DFT results

When the dissociation of adsorbed CH3CH2I into adsorbed CH3CHI and H on N(CH3)2-precovered Mo(110) (4.5 N(CH3)2 per nm²) (1.12 nm² cell) is calculated with harmonic transition-state theory on rev-vdW-DF2 (remark: this method missed its lab check on clean surfaces' barriers; the program warned about an electronic state; the layer rearranges into a higher form than its reference, and a lower one may exist; may be too fast, as any rise to the separated fragments isn't counted; a reactant or product has no intact minimum; further bonds break past the saddle), the log10 k_fwd (s⁻¹) at 200 °C is -6.9, the log10 k_fwd (s⁻¹) at 300 °C is -3.7 and the log10 k_fwd (s⁻¹) at 400 °C is -1.4. We ran harmonic transition-state theory on RPBE//rev-vdW-DF2 on cyclo[CH(O)CHCHCHCHCH]* decomposition to C6H6* and adsorbed atomic oxygen on the (100) surface of iridium and found that its log10 k_fwd (s⁻¹) at 200 °C is 10.5, its log10 k_fwd (s⁻¹) at 300 °C is 11.0, its log10 k_fwd (s⁻¹) at 400 °C is 11.3 and its log₁₀(k_−1/s⁻¹), reverse step, per site with θ = 1 for each reacting adsorbate, T = 300 °C is -0.5. We ran harmonic transition-state theory on r²SCAN+rVV10//rev-vdW-DF2 on N(CH3)2 ligand loss, Al(N(CH3)2)2(C5H5)(ads) → Al(N(CH3)2)(C5H5)(ads) + N(CH3)2(ads), on the Al-terminated Ni2Al3(10-11) surface (remark: the same calculation in rev-vdW-DF2 missed its lab check on barriers; an adsorbate's ring lies on the surface, and has nearly left its metal) and found that its log10 k_fwd (s⁻¹) at 200 °C is 3.7, its log10 k_fwd (s⁻¹) at 300 °C is 5.5 and its log10 k_fwd (s⁻¹) at 400 °C is 6.8. When cyclo[CH2CH2CH2CH2CH]* → cyclo[CH2CH2CH2CHCH]* + H* on Al/Cu-terminated θ-CuAl2(101) is calculated with harmonic transition-state theory on rev-vdW-DF2 (remark: this method missed its lab check on barriers), the log10 k_fwd (s⁻¹) at 200 °C is 2.6, the log10 k_fwd (s⁻¹) at 300 °C is 4.4, the log10 k_fwd (s⁻¹) at 400 °C is 5.6 and the log₁₀(k_−1/s⁻¹), reverse step, per site with θ = 1 for each reacting adsorbate, T = 300 °C is 7.2. When the reaction SiH3CH3* → CH3* + SiH3* on Ni/Si-terminated NiSi(111) precovered with 2.6 PF3 per nm² (1.16 nm² cell) is calculated with harmonic transition-state theory on RPBE//rev-vdW-DF2 (remark: the reactant is unbound in this method, so this means little), the log10 k_fwd (s⁻¹) at 200 °C is -7.5, the log10 k_fwd (s⁻¹) at 300 °C is -4.2 and the log10 k_fwd (s⁻¹) at 400 °C is -1.9. We ran harmonic transition-state theory on r²SCAN+rVV10//rev-vdW-DF2 on the elementary step BH2N(C(CH3)(NCH(CH3)2))(CH(CH3)2)* → BH2* + iPr-AMD* over Co(0001) (iPr-amd: N,N'-diisopropylacetamidinate) (remark: the same calculation in rev-vdW-DF2 missed its lab check on barriers; a lower, chelated state may have been missed) and found that its log10 k_fwd (s⁻¹) at 200 °C is 2.4, its log10 k_fwd (s⁻¹) at 300 °C is 4.3 and its log10 k_fwd (s⁻¹) at 400 °C is 5.7. We ran harmonic transition-state theory on RPBE//rev-vdW-DF2 on the reaction Rh(CH2CHCH2)3* + O* → Rh(CH2CHCH2)2* + CH2CHCH2O* on the Rh(111) surface (remark: a lower path, on which other bonds change too, may exist; the barrier may be far too high, as the path may not begin at the reactant's lowest pose; only an estimate, as no saddle converged) and found that its log10 of the forward rate coefficient in s⁻¹ per surface site at 200 °C, for unit coverages of the reactants is 12.7, its log10 of the forward rate coefficient in s⁻¹ per surface site at 300 °C, for unit coverages of the reactants is 12.7 and its log10 of the forward rate coefficient in s⁻¹ per surface site at 400 °C, for unit coverages of the reactants is 12.8. When SiCl4* → SiCl3* + Cl* on CsCl-type RuSi(110), Ru/Si termination, 16.5 Ru per nm² precoverage (0.97 nm² cell) is calculated with harmonic transition-state theory on rev-vdW-DF2 (remark: this method missed its lab check on clean surfaces' barriers; the program warned about an electronic state; the saddle is mainly another motion than the bond's breaking; may be too fast, as any rise to the separated fragments isn't counted; DFT didn't follow the whole path; further bonds break past the saddle), the log10 k_fwd (s⁻¹) at 200 °C is 11.6, the log10 k_fwd (s⁻¹) at 300 °C is 11.8, the log10 k_fwd (s⁻¹) at 400 °C is 11.8 and the reactive sticking coefficient at 300 °C (log10) is 0.0. We ran harmonic transition-state theory on RPBE//rev-vdW-DF2 on SiH2SiH2(ad) → 2 SiH2(ad) on Si-terminated Mo3Si(110), precovered with 5.9 O per nm² (1.35 nm² cell) (remark: an adsorbate has partly split; the saddle has no imaginary mode on a rigid slab; the layer rearranges into a higher form than its reference, and a lower one may exist) and found that its log10 k_fwd (s⁻¹) at 200 °C is 8.6, its log10 k_fwd (s⁻¹) at 300 °C is 9.3 and its log10 k_fwd (s⁻¹) at 400 °C is 9.8. When the reaction Ru(C2H5)Cp(CO)2* → Ru(C2H5)Cp(CO)* + CO* on Ru(0001) precovered with 7.5 CO per nm² (1.59 nm² cell) is calculated with harmonic transition-state theory on r²SCAN+rVV10//rev-vdW-DF2 (remark: the same calculation in rev-vdW-DF2 missed its lab check on clean surfaces' barriers; may be too fast, as any rise to the separated fragments isn't counted), the log10 k_fwd (s⁻¹) at 200 °C is 9.8, the log10 k_fwd (s⁻¹) at 300 °C is 10.4, the log10 k_fwd (s⁻¹) at 400 °C is 10.8 and the log10(s_r) at 300 °C, with s_r the reactive sticking coefficient without blocking by the layer is 0.0. When the reaction SiHCl3* → SiHCl2* + Cl* on Si-terminated tetragonal MoSi2(112) precovered with 3.6 (Cp) per nm² (1.65 nm² cell) is calculated with harmonic transition-state theory on optB88-vdW//rev-vdW-DF2 (remark: the same calculation in rev-vdW-DF2 missed its lab check on clean surfaces' barriers; the barrier may be too high, as the path starts above the reactants' lowest state; the layer rearranges into a higher form than its reference, and a lower one may exist; the search may have missed a lower arrangement of the layer; DFT didn't follow the whole path), the log10 k_fwd (s⁻¹) at 200 °C is -7.1, the log10 k_fwd (s⁻¹) at 300 °C is -3.8, the log10 k_fwd (s⁻¹) at 400 °C is -1.5 and the log10(s_r) at 300 °C, with s_r the reactive sticking coefficient without blocking by the layer is -15.9. When the reaction Pt(CH3)2(CO)2* → Pt(CH3)(CO)2* + CH3* on Si-terminated PtSi(011) (axes b < a < c) precovered with 2.5 H per nm² (1.58 nm² cell) is calculated with harmonic transition-state theory on optB88-vdW//rev-vdW-DF2 (remark: the same calculation in rev-vdW-DF2 missed its lab check on clean surfaces' barriers; it may split as it lands; may be too fast, as any rise to the separated fragments isn't counted), the log10 k_fwd (s⁻¹) at 200 °C is 9.9, the log10 k_fwd (s⁻¹) at 300 °C is 10.3 and the log10 k_fwd (s⁻¹) at 400 °C is 10.6. We ran harmonic transition-state theory on optB88-vdW//rev-vdW-DF2 on the dissociation step Al(CH3CH(CH2)CH3)3F(ad) → Al(CH3CH(CH2)CH3)3(ad) + F(ad) on the Al/Ru-terminated RuAl(110) slab (remark: the same calculation in rev-vdW-DF2 missed its lab check on barriers) and found that its log10 k_fwd (s⁻¹) at 200 °C is 4.5, its log10 k_fwd (s⁻¹) at 300 °C is 5.9, its log10 k_fwd (s⁻¹) at 400 °C is 6.8 and its log₁₀(k_−1/s⁻¹), reverse step, per site with θ = 1 for each reacting adsorbate, T = 300 °C is 5.1. We ran harmonic transition-state theory on optB88-vdW//rev-vdW-DF2 on the reaction Si2H6* → SiH3SiH2* + H* on Si-terminated NiSi2(111) precovered with 9.5 Cl per nm² (1.15 nm² cell) (remark: the same calculation in rev-vdW-DF2 missed its lab check on clean surfaces' barriers; the surface itself rearranges; the layer rearranges into a higher form than its reference, and a lower one may exist) and found that its log10 k_fwd (s⁻¹) at 200 °C is -5.6, its log10 k_fwd (s⁻¹) at 300 °C is -2.6, its log10 k_fwd (s⁻¹) at 400 °C is -0.5, its log₁₀(k_−1/s⁻¹), reverse step, per site with θ = 1 for each reacting adsorbate, T = 300 °C is 5.3 and its log10(s_r) at 300 °C, with s_r the reactive sticking coefficient without blocking by the layer is -14.4. When SiH2I2* scission to SiHI2* + H* over Ni-terminated δ-phase Ni2Si (100) (lattice axes b < a < c) carrying 5.7 preadsorbed CO per nm² (1.05 nm² cell) is calculated with harmonic transition-state theory on rev-vdW-DF2 (remark: this method missed its lab check on clean surfaces' barriers; the layer rearranges into a higher form than its reference, and a lower one may exist; it may split as it lands; no saddle was found on the path), the log10 k_fwd (s⁻¹) at 200 °C is 13.0, the log10 k_fwd (s⁻¹) at 300 °C is 13.0 and the log10 k_fwd (s⁻¹) at 400 °C is 13.1. We ran harmonic transition-state theory on r²SCAN+rVV10//rev-vdW-DF2 on AlH3Cl* → AlH3* + Cl* on Al/Cu-terminated η2-CuAl(001) (axes b < c < a) (remark: the same calculation in rev-vdW-DF2 missed its lab check on barriers; an earlier saddle may be higher) and found that its log10 k_fwd (s⁻¹) at 200 °C is 8.1, its log10 k_fwd (s⁻¹) at 300 °C is 8.9, its log10 k_fwd (s⁻¹) at 400 °C is 9.5 and its log₁₀(k_−1/s⁻¹), reverse step, per site with θ = 1 for each reacting adsorbate, T = 300 °C is 10.3. We ran harmonic transition-state theory on rev-vdW-DF2 on *SiClF2 → *SiClF + *F on the Co/Si-terminated CoSi2(110) facet (remark: this method missed its lab check on barriers) and found that its log10 k_fwd (s⁻¹) at 200 °C is 7.8, its log10 k_fwd (s⁻¹) at 300 °C is 8.7, its log10 k_fwd (s⁻¹) at 400 °C is 9.3 and its log₁₀(k_−1/s⁻¹), reverse step, per site with θ = 1 for each reacting adsorbate, T = 300 °C is 11.3. When the reaction ZrCpCl3* + H* → ZrCl3* + CpH* on Al-terminated D023-ZrAl3(110) is calculated with harmonic transition-state theory on RPBE//rev-vdW-DF2 (remark: only an estimate, as no saddle converged), the log10 of the forward rate coefficient in s⁻¹ per surface site at 200 °C, for unit coverages of the reactants is -8.5, the log10 of the forward rate coefficient in s⁻¹ per surface site at 300 °C, for unit coverages of the reactants is -4.8, the log10 of the forward rate coefficient in s⁻¹ per surface site at 400 °C, for unit coverages of the reactants is -2.2 and the log₁₀(k_−1/s⁻¹), reverse step, per site with θ = 1 for each reacting adsorbate, T = 300 °C is 0.0. When the reaction Ti(CH3CH(CH2)CH3)CpCl2* + H* → TiCpCl2* + CH3CH(CH3)CH3* on Al-terminated Al3Ti(110) is calculated with harmonic transition-state theory on optB88-vdW//rev-vdW-DF2 (remark: the same calculation in rev-vdW-DF2 missed its lab check on barriers; an adsorbate's ring lies on the surface, and has nearly left its metal), the log10 of the forward rate coefficient in s⁻¹ per surface site at 200 °C, for unit coverages of the reactants is 5.1, the log10 of the forward rate coefficient in s⁻¹ per surface site at 300 °C, for unit coverages of the reactants is 6.5 and the log10 of the forward rate coefficient in s⁻¹ per surface site at 400 °C, for unit coverages of the reactants is 7.5. We ran harmonic transition-state theory on RPBE//rev-vdW-DF2 on the reaction Al(Me-amd)(C2H5)2* → Al(C2H5)2* + Me-amd* on Al-terminated NiAl(100) (Me-amd: N,N'-dimethylacetamidinate) (remark: a bond is so stretched that an adsorbate may be little more than its pieces) and found that its log10 k_fwd (s⁻¹) at 200 °C is 7.4, its log10 k_fwd (s⁻¹) at 300 °C is 8.5 and its log10 k_fwd (s⁻¹) at 400 °C is 9.3. When the reaction Hf(CH3O)(MeCp)2(NH2)* + H* → Hf(MeCp)2(NH2)* + CH3OH* on Hf/N-terminated HfN(100) is calculated with harmonic transition-state theory on rev-vdW-DF2 (remark: this method missed its lab check on barriers; the barrier may be too low, as DFT didn't follow the whole path; the barrier may be far too high, as the path may not begin at the reactant's lowest pose), the log10 of the forward rate coefficient in s⁻¹ per surface site at 200 °C, for unit coverages of the reactants is -20.1, the log10 of the forward rate coefficient in s⁻¹ per surface site at 300 °C, for unit coverages of the reactants is -14.2, the log10 of the forward rate coefficient in s⁻¹ per surface site at 400 °C, for unit coverages of the reactants is -10.1 and the log₁₀(k_−1/s⁻¹), reverse step, per site with θ = 1 for each reacting adsorbate, T = 300 °C is 2.3. We ran harmonic transition-state theory on optB88-vdW//rev-vdW-DF2 on the reaction CH3C(CH3)OH* → CH3C(CH3)O* + H* on Pt(111) (remark: the same calculation in rev-vdW-DF2 missed its lab check on barriers) and found that its log10 k_fwd (s⁻¹) at 200 °C is 5.5, its log10 k_fwd (s⁻¹) at 300 °C is 6.7, its log10 k_fwd (s⁻¹) at 400 °C is 7.5 and its log₁₀(k_−1/s⁻¹), reverse step, per site with θ = 1 for each reacting adsorbate, T = 300 °C is 5.7. When the surface reaction TiI4* + SiI3* → TiI3* + SiI4* on the Si-terminated C49-TiSi2(021) surface (axes a < c < b) is calculated with harmonic transition-state theory on optB88-vdW//rev-vdW-DF2 (remark: the same calculation in rev-vdW-DF2 missed its lab check on barriers; the surface itself rearranges; an adsorbate has partly split; close to its periodic image, so may depend on the cell's size; further bonds break past the saddle), the log10 of the forward rate coefficient in s⁻¹ per surface site at 200 °C, for unit coverages of the reactants is 1.0.